Co3Ni7 in C2/m, (100) surface
functional: r2SCAN
surface energy σ: 2.53 J/m^2

(100)-oriented tetragonal perovskite strontium stannate surface
functional: r2SCAN
surface energy σ: 1.36 J/m^2

Sc3BO6 in Pnma, (100) surface
functional: r2SCAN
surface energy σ: 1.49 J/m^2

(01$\bar{1}$2)-oriented rhombohedral Zn$_2$Fe$_3$CrO$_8$ surface in R$\bar{3}$m, #166
functional: r²SCAN+U
surface energy σ: 1.36 J/m^2

(11$\bar{2}$6)-oriented rhombohedral BaCd(CO$_3$)$_2$ surface in R$\bar{3}$, #148
functional: r2SCAN
remark: perhaps lowered by a distortion
surface energy σ: 0.52 J/m^2

(0001)-oriented rhombohedral Y$_3$InS$_6$ surface in R3, #146
functional: r2SCAN
surface energy σ: 0.37 J/m^2

(011)-oriented orthorhombic AgInSeS surface in I2$_1$2$_1$2$_1$, #24
functional: r²SCAN+rVV10
surface energy σ: 0.50 J/m^2

(11$\bar{2}$0)-oriented stillwellite-type barium borophosphate surface
functional: r2SCAN
surface energy σ: 0.63 J/m^2

RbAuS in Cmcm, (102) surface
functional: r²SCAN+rVV10
remark: perhaps lowered by a distortion
surface energy σ: 0.35 J/m^2

(010)-oriented orthorhombic Nb$_8$Fe surface in Fmmm, #69, nonmagnetic calculation
functional: r2SCAN
surface energy σ: 2.38 J/m^2

(111)-oriented double perovskite La$_2$ZnRhO$_6$ surface
functional: r2SCAN
surface energy σ: 1.26 J/m^2

(101)-oriented tetragonal ZnInAlTe$_4$ surface in I$\bar{4}$, #82
functional: r2SCAN
remark: may be polar
surface energy σ: 0.38 J/m^2

Ca3Ag6In5 in Immm, (010) surface
functional: r2SCAN
surface energy σ: 0.78 J/m^2

Pr12Ni6Zn in Im-3, (111) surface, no spin
functional: r2SCAN
surface energy σ: 0.95 J/m^2

(1$\bar{1}$0)-oriented triclinic La$_4$MgTi$_3$O$_{12}$ surface in P$\bar{1}$, #2
functional: r2SCAN
surface energy σ: 1.31 J/m^2

pyrite-type PbO2 in Pa-3, (210) surface
functional: r2SCAN
surface energy σ: 0.88 J/m^2